First-principles data

compound  space group  method  result
GaZn2CuTe4  I-42m, #121  M06-2X  theoretical Eg 4.28 eV
Pb2CdSnTe4  R3m  HSE  theoretical smallest valence-to-conduction band gap at the same k-point 0.958 eV
Al4Ga2P5As  P3m1, #156  HSE  volume per atom 20.8 Å³ per atom
Mg3ZnSe3Te  Pm  MACE-MPA-0 (machine-learned potential)  E_f -1.05 eV/atom